First-principles data

crystal & symmetry & system & functional & remark & ⁷⁵As isotropic hyperfine coupling constant a$_{iso}$ [MHz] & b(⁷⁵As) (anisotropic hf term, A∥ = a + 2b) [MHz] \\
\hline
zinc-blende GaAs & F-43m & interstitial As, charge 0, spin 1/2, about Cs symmetry, nucleus: As with 4 Ga at 2.43 to 2.48 Å, 4.63 Å from the atom with the most spin, mean of 2 alike & DFT-HSE06 & the isotropic part lacks core polarization; in a test radical the isotropic part was over 25% off the all-electron value & 114 & 11.8 \\
4H-SiC & - & H–As defect pair (H$_\text{i}$–As$_\text{Si}$), 4H polytype, charge +1, spin 1/2, on the quasi-cubic site of Si, about Cs symmetry, nucleus: As with 3 C at 1.92 Å, part of the defect and with the most spin & DFT-HSE06 & this charge is never the stable one; the isotropic part lacks core polarization; in a test radical the isotropic part was over 25% off the all-electron value & 1611 & 160 \\
low quartz (SiO$_2$) & - & Mg–As defect pair (Mg$_\text{Si}$–As$_\text{Si}$), charge 0, spin 1/2, about C1 symmetry, nucleus: As with 4 O at 1.62 to 1.70 Å, part of the defect, 4.19 Å from the atom with the most spin & r²SCAN on HSE06 geometries & HSE06, which gave the structure, may spread the hole too far; the isotropic part lacks core polarization; in a test radical the isotropic part was over 25% off the all-electron value & -2.59 & 0.11 \\